At the r2SCAN meta-GGA level, an In atom (bonded to 5 O; 3.98 Å from the defect) at an O vacancy with one H 3.7 Å away (charge -1; as H on metal; the missing O was bonded to 1 In and 2 Zn; the metals nearest to the vacant site are Zn at 1.7 Å, In at 1.8 Å, Zn at 1.8 Å, Zn at 3.0 Å and In at 3.4 Å) in In-Zn-O in the amorphous phase (In:Zn at. ratio 2:1) (remark: such values missed their lab check, which had only other elements; a learned potential made the glass; it may ionize in a larger cell; metals trap two of the electrons, and in HSE06 such forms are almost never as stable as charge +1) shows a ¹¹⁵In quadrupolar coupling constant C_Q of -111 MHz and an asymmetry parameter of the nuclear quadrupole interaction of 0.71.
According to HSE06 on r2SCAN geometries, an In atom (bonded to 6 O; 2.85 Å from the defect) at interstitial H (charge +1; as a hydroxyl; nearest metals In at 2.5 Å, In at 2.6 Å, In at 2.7 Å, In at 2.8 Å and In at 2.9 Å) in In2O3 in the amorphous phase (remark: such values missed their lab check, which had only other elements; a learned potential made the glass) has a ¹¹⁵In quadrupolar coupling constant C_Q of -235 MHz.